Computed values

Task: estimate the PBEsol result for TiWRu2 (space group P4/mmm).
Answer: formation energy -0.3 eV/atom

Q: What does PBEsol give for Zn8S2Se3Te3 (space group Pm)?
A: The electron effective mass is 0.12 m_e.

Q: What does PBE give for AgNSe3 (space group R3c)?
A: The density is 5.452 g/cm³, the mean distance to the nearest neighbour is 2.050 Å, the lattice constant a is 6.002 Å, the lattice constant c is 21.02 Å and the mean distance from the Se site to its first shell of neighbours is 1.883 Å.

Task: estimate the PBEsol result for MnSe2 (space group Pnma) (lattice parameters set to MnS2 values).
Answer: magnetic moment 0.0 μB/atom
In the lab, MnSe2 (P-3m1) shows a saturation moment per atom of 1.3 μB (monolayer, film, approximate, MBE-grown on GaSe-seeded GaAs).